Computed values

With TASK, we obtain for an O vacancy with added N near the interface of amorphous Al2O3 on amorphous InGaZnO4 (0.7 Å into the amorphous InGaZnO4 from interface 2) (remark: one site in one model; a metastable level in HSE06; includes a wider rearrangement of the stack; an unsure charge correction; the same calculation in HSE06 missed its lab check) a thermodynamic transition level ε(+3/+2) relative to the valence band maximum of amorphous InGaZnO4 of 1.10 eV.
Calculations on H_i near the a-SiO2/a-InGaZnO4 interface (6.0 Å into the amorphous SiO2 from interface 2, bonded to 1 O at charge +1, bonded to 1 Si at charge -1) with r2SCAN (remark: one site in one model; one charge is only metastable; its depth differs with its charge; the same calculation in HSE06 missed its lab check) yield a thermodynamic transition level ε(+1/0) relative to the valence band maximum of amorphous InGaZnO4 of 5.24 eV, a thermodynamic transition level ε(+1/-1) relative to the valence band maximum of amorphous InGaZnO4 of 3.76 eV and a thermodynamic transition level ε(0/-1) relative to the valence band maximum of amorphous InGaZnO4 of 2.27 eV.
Calculations on H_i near the a-HfO2/a-InGaZnO4 interface (3.3 Å into the amorphous HfO2 from interface 2, bonded to 1 O at charge +1, bonded to 1 Hf + 1 In at charge -1) with HSE06 (remark: one site in one model; one charge is only metastable; its depth differs with its charge; this method missed its lab check) yield a thermodynamic transition level ε(+1/-1) relative to the valence band maximum of amorphous InGaZnO4 of 3.69 eV, a conduction band minimum of amorphous InGaZnO4 minus the (+1/-1) charge transition level of -1.07 eV, a thermodynamic transition level ε(+1/-1) relative to the valence band maximum of amorphous HfO2 of 3.25 eV and a conduction band minimum of amorphous HfO2 minus the (+1/-1) charge transition level of 2.31 eV.